compound; symmetry; system; functional; result
Cs2NiTeO6; P-3m1; at 4 GPa; PET-MAD-S 1.6 (machine-learned potential); cell volume per atom 16.6 Å^3/atom
PS3F; Pc; +2.4% biaxial strain in the (100) plane; PET-MAD-S 1.6+D3(BJ) (machine-learned potential); cell volume per atom 23.6 Å^3/atom
Sc2CoGaGe; C2/m; -; DFT-LDA; density of electronic states g(E) within roughly 0.2 eV on either side of the Fermi level 0.698 states/eV per atom
Mg5PdIn2; I4/mmm; -; DFT (PBEsol); cell volume per atom 19.9 Å^3/atom
C3H5N9; P-1; -1% biaxial strain in the (001) plane; HSE06+BSE; "ground-state direct-exciton binding energy 1.563 eV; energy of the first bright exciton 3.659 eV; index of refraction at 589 nm (excitons included) 1.780"
Zr3Co2PdAl3; P-62m; -; DFT-LDA; calculated energy gap 0.00 eV
Co3Cu; Pmmn; -; MS-B86bl; calculated energy gap 0.00 eV
C5H3BrN2Se2; P1; at 4 GPa; rVV10; cell volume per atom 12.6 Å^3/atom